First-principles data

## amorphous Si68P17Al15 oxide
r²SCAN+rVV10 results
remark: a learned potential made the glass; the cells have voids
electronic dielectric constant: 2.19
static dielectric constant: 4.02